Simulation summary

PET-OMAD-S (machine-learned potential) run on LiICl2 (P6_3/mmc), external pressure of 1 GPa finished: volume = 24.4 A^3/atom
PBEsol run on HfZr3Sb2P2 (P3m1), -1% biaxial strain in the (10-10) plane finished: volume = 20.2 A^3/atom
r2SCAN run on Y3Rh2ZnIn3 (P-62m) finished: volume = 21.4 A^3/atom
LDA run on scandium platinum boride (Sc2Pt6B) (Fm-3m) finished: volume = 14.6 A^3/atom